Simulation summary

formula, theory, remark, activation barrier from the adsorbed reactant [eV]
surface reaction CHCHCHCHC_ads → CHCHC_ads + C2H2_ads over Mo(321), optB88-vdW//rev-vdW-DF2, the same calculation in rev-vdW-DF2 missed its lab check, 0.78
reaction Ti(N(CH3)2)* → Ti* + N(CH3)2* on Si-terminated C49-TiSi2(021) (axes a < c < b), RPBE//rev-vdW-DF2, -, 1.72
the reaction CH3CH* → CH3C* + H* on Co/Si-terminated CoSi2(110), optB88-vdW//rev-vdW-DF2, the same calculation in rev-vdW-DF2 missed its lab check; a much lower path may exist, 1.30
"CH2CCCHCHCHCC(a) → CH2CCCHCHCH(a) + C2(a), IrAl(110), Al/Ir termination", rev-vdW-DF2, this method missed its lab check, 1.21